DFT results

r2SCAN predicts that NdCuOTe (P4/nmm) (temperature: 600, doping: 20) has an electron conductivity effective mass m*$_{c}$ (n = 10²⁰ cm⁻³, T = 600 K) of 1.02 m₀, an n-type Fermi surface complexity factor N$_{v}$*K* at 10²⁰ cm⁻³ and 600 K of 4.1, a peak thermoelectric power factor (PF) for electrons along the most favorable axis at 600 K with a constant relaxation time of 10 fs of 69.4 μW/(cm K²), a transport effective mass of holes for p = 10²⁰ cm⁻³ at 600 K of 0.81 m₀, a N$_{v}$*K* for holes (p = 10²⁰ cm⁻³, T = 600 K) of 1.4 and a doping-optimized p-type power factor along the most favorable axis at 600 K for a 10 fs scattering time of 25.5 μW/(cm K²). r2SCAN gives Ti$_{2}$CO$_{2}$ (R$\bar{3}$m, no. 166) (temperature: 600, doping: 20) an electron conductivity effective mass m*$_{c}$ (n = 10²⁰ cm⁻³, T = 600 K) of 1.18 m₀, an n-type Fermi surface complexity factor N$_{v}$*K* at 10²⁰ cm⁻³ and 600 K of 5.2, a peak thermoelectric power factor (PF) for electrons along the most favorable axis at 600 K with a constant relaxation time of 10 fs of 89.9 μW/(cm K²), a transport effective mass of holes for p = 10²⁰ cm⁻³ at 600 K of 0.32 m₀, a N$_{v}$*K* for holes (p = 10²⁰ cm⁻³, T = 600 K) of 4.5 and a doping-optimized p-type power factor along the most favorable axis at 600 K for a 10 fs scattering time of 43.0 μW/(cm K²). r2SCAN predicts that CsAuTe (Pmma, no. 51) (temperature: 600, doping: 20) has an electron conductivity effective mass m*$_{c}$ (n = 10²⁰ cm⁻³, T = 600 K) of 0.38 m₀, an n-type Fermi surface complexity factor N$_{v}$*K* at 10²⁰ cm⁻³ and 600 K of 1.2, a peak thermoelectric power factor (PF) for electrons along the most favorable axis at 600 K with a constant relaxation time of 10 fs of 17.8 μW/(cm K²), a transport effective mass of holes for p = 10²⁰ cm⁻³ at 600 K of 1.08 m₀, a N$_{v}$*K* for holes (p = 10²⁰ cm⁻³, T = 600 K) of 1.0 and a doping-optimized p-type power factor along the most favorable axis at 600 K for a 10 fs scattering time of 25.4 μW/(cm K²). r2SCAN gives RbAuTe (Cmcm) (temperature: 600, doping: 20) an electron conductivity effective mass m*$_{c}$ (n = 10²⁰ cm⁻³, T = 600 K) of 0.36 m₀, an n-type Fermi surface complexity factor N$_{v}$*K* at 10²⁰ cm⁻³ and 600 K of 2.1, a peak thermoelectric power factor (PF) for electrons along the most favorable axis at 600 K with a constant relaxation time of 10 fs of 40.0 μW/(cm K²), a transport effective mass of holes for p = 10²⁰ cm⁻³ at 600 K of 0.48 m₀, a N$_{v}$*K* for holes (p = 10²⁰ cm⁻³, T = 600 K) of 2.7 and a doping-optimized p-type power factor along the most favorable axis at 600 K for a 10 fs scattering time of 73.1 μW/(cm K²). r2SCAN predicts that YHTe (P$\bar{6}$m2, no. 187) (temperature: 600, doping: 20) has an electron conductivity effective mass m*$_{c}$ (n = 10²⁰ cm⁻³, T = 600 K) of 0.60 m₀, an n-type Fermi surface complexity factor N$_{v}$*K* at 10²⁰ cm⁻³ and 600 K of 5.3, a peak thermoelectric power factor (PF) for electrons along the most favorable axis at 600 K with a constant relaxation time of 10 fs of 104.7 μW/(cm K²), a transport effective mass of holes for p = 10²⁰ cm⁻³ at 600 K of 0.38 m₀, a N$_{v}$*K* for holes (p = 10²⁰ cm⁻³, T = 600 K) of 1.2 and a doping-optimized p-type power factor along the most favorable axis at 600 K for a 10 fs scattering time of 11.7 μW/(cm K²). r2SCAN predicts that NaCdSb (Pnma, no. 62) (temperature: 600, doping: 20) has an electron conductivity effective mass m*$_{c}$ (n = 10²⁰ cm⁻³, T = 600 K) of 0.22 m₀, an n-type Fermi surface complexity factor N$_{v}$*K* at 10²⁰ cm⁻³ and 600 K of 3.0, a peak thermoelectric power factor (PF) for electrons along the most favorable axis at 600 K with a constant relaxation time of 10 fs of 27.3 μW/(cm K²), a transport effective mass of holes for p = 10²⁰ cm⁻³ at 600 K of 0.63 m₀, a N$_{v}$*K* for holes (p = 10²⁰ cm⁻³, T = 600 K) of 1.4 and a doping-optimized p-type power factor along the most favorable axis at 600 K for a 10 fs scattering time of 14.4 μW/(cm K²). r2SCAN predicts that NdZnSbO (P4/nmm) (temperature: 600, doping: 20) has an electron conductivity effective mass m*$_{c}$ (n = 10²⁰ cm⁻³, T = 600 K) of 0.26 m₀, an n-type Fermi surface complexity factor N$_{v}$*K* at 10²⁰ cm⁻³ and 600 K of 1.6, a peak thermoelectric power factor (PF) for electrons along the most favorable axis at 600 K with a constant relaxation time of 10 fs of 15.2 μW/(cm K²), a transport effective mass of holes for p = 10²⁰ cm⁻³ at 600 K of 0.48 m₀, a N$_{v}$*K* for holes (p = 10²⁰ cm⁻³, T = 600 K) of 3.2 and a doping-optimized p-type power factor along the most favorable axis at 600 K for a 10 fs scattering time of 55.0 μW/(cm K²). r2SCAN gives stannite-type CZTS (temperature: 600, doping: 20) an electron conductivity effective mass m*$_{c}$ (n = 10²⁰ cm⁻³, T = 600 K) of 0.35 m₀, an n-type Fermi surface complexity factor N$_{v}$*K* at 10²⁰ cm⁻³ and 600 K of 1.0, a peak thermoelectric power factor (PF) for electrons along the most favorable axis at 600 K with a constant relaxation time of 10 fs of 5.1 μW/(cm K²), a transport effective mass of holes for p = 10²⁰ cm⁻³ at 600 K of 0.99 m₀, a N$_{v}$*K* for holes (p = 10²⁰ cm⁻³, T = 600 K) of 3.2 and a doping-optimized p-type power factor along the most favorable axis at 600 K for a 10 fs scattering time of 46.1 μW/(cm K²). r2SCAN predicts that Cu$_{2}$ZnGeTe$_{4}$ (Pmm2, no. 25) (temperature: 600, doping: 20) has an electron conductivity effective mass m*$_{c}$ (n = 10²⁰ cm⁻³, T = 600 K) of 0.39 m₀, an n-type Fermi surface complexity factor N$_{v}$*K* at 10²⁰ cm⁻³ and 600 K of 2.6, a transport effective mass of holes for p = 10²⁰ cm⁻³ at 600 K of 0.60 m₀, a N$_{v}$*K* for holes (p = 10²⁰ cm⁻³, T = 600 K) of 1.4 and a two-signed Seebeck coefficient at 600 K of 19 uV/K. r2SCAN predicts that SrNdON (P4/mmm, no. 123) (temperature: 600, doping: 20) has an electron conductivity effective mass m*$_{c}$ (n = 10²⁰ cm⁻³, T = 600 K) of 0.32 m₀, an n-type Fermi surface complexity factor N$_{v}$*K* at 10²⁰ cm⁻³ and 600 K of 2.8, a peak thermoelectric power factor (PF) for electrons along the most favorable axis at 600 K with a constant relaxation time of 10 fs of 25.0 μW/(cm K²), a transport effective mass of holes for p = 10²⁰ cm⁻³ at 600 K of 0.43 m₀, a N$_{v}$*K* for holes (p = 10²⁰ cm⁻³, T = 600 K) of 3.4 and a doping-optimized p-type power factor along the most favorable axis at 600 K for a 10 fs scattering time of 49.1 μW/(cm K²). r2SCAN predicts that 4H-tin disulfide (temperature: 600, doping: 20) has an electron conductivity effective mass m*$_{c}$ (n = 10²⁰ cm⁻³, T = 600 K) of 0.46 m₀, an n-type Fermi surface complexity factor N$_{v}$*K* at 10²⁰ cm⁻³ and 600 K of 3.4, a peak thermoelectric power factor (PF) for electrons along the most favorable axis at 600 K with a constant relaxation time of 10 fs of 38.9 μW/(cm K²), a transport effective mass of holes for p = 10²⁰ cm⁻³ at 600 K of 1.73 m₀, a N$_{v}$*K* for holes (p = 10²⁰ cm⁻³, T = 600 K) of 4.7 and a doping-optimized p-type power factor along the most favorable axis at 600 K for a 10 fs scattering time of 78.4 μW/(cm K²).